Fe₄Ir, film, in (110) orientation,, t_film ≈ 9 Å, surface ∥ parent {310}_cubic / GAM / work function: 3.68 eV
Pt₃Ag₂ (110) surface (space group No. 139), 3.9 Å thick film / TASK / work function: 4.83 eV
W₂Mo₅ (001) surface (space group No. 139), 11.0 Å thick film / rVV10 / work function: 4.29 eV
Sr2Ca2Zn3 (space group R-3m), (0001) surface, 8.8 Å film / LDA / work function: 2.56 eV